compound; symmetry; case; method; ionization energy [eV]
MgCr3O9; Cc; (11-2) surface, ending in half a plane of O over MgO and CrO, from the bulk band edges; DFT-HSE06; 7.26